Simulation summary

With r²SCAN+rVV10, we obtain for a neutral Ge atom on In's site in clean InN(0001)-(2×2) with In adatoms (1.30 nm² slab cell) (remark: the polar slab has an unscreened field) a mean length of the Ge atom's bonds to the host (in an adatom's place) of 2.64 Å, a mean length of the Ge atom's bonds to the host (in the top atomic layer (a site that bears an adatom)) of 2.14 Å, a mean germanium–host bond length at a threefold site in the top atomic layer of 1.83 angstrom, an average bond distance ⟨r⟩ to the surrounding host atoms for Ge in the third atomic plane of 1.91 angstrom and a mean Ge-host bond length in the fourth subsurface layer of 1.90 angstrom.